Calculated properties

When the post-reaction complex for the gas-phase ligand metathesis NbI5 + Zn(C2H5)2 → Nb(C2H5)I4 + Zn(C2H5)I (spin-zero state) is calculated with ωB97X-D3(BJ), the I-Zn Mayer bond order (shorter additional bond between the two reactants) is 0.39, the I-Zn distance (longer additional bond between the two reactants) is 2.72 Å, the I-Zn Mayer bond order (longer additional bond between the two reactants) is 0.38 and the total Hirshfeld charge on the first reactant's atoms is -0.05 e.